Simulation summary

compound & case & method & remark & log10 of the net rate per site in s⁻¹, ignoring competing reactions (150 °C) & log10 of the net rate per site in s⁻¹, ignoring competing reactions (250 °C) & log10 of the net rate per site in s⁻¹, ignoring competing reactions (350 °C) \\
\hline
a-SiO2 with an OH site density of 4.1 sites/nm² & reaction O-[C3H9Si]* + Hf(NO3)4 → O-Hf(NO3)3* + [C3H9Si]NO3 at a full inhibitor layer of (dimethylamino)trimethylsilane (bound by SiMe3(NMe2) + H* → SiC3H9* + C2H7N; 2.8 per nm²), less one molecule per cell,, 1.45 nm² supercell, gas pressure 10 Pa & transition-state theory on ωB97M-V//r2SCAN+rVV10 & not checked against measurements; one patch of a glass that a learned potential made; the slab has a lower form; with estimated vibrations & -13.4 & -11.5 & -10.1 \\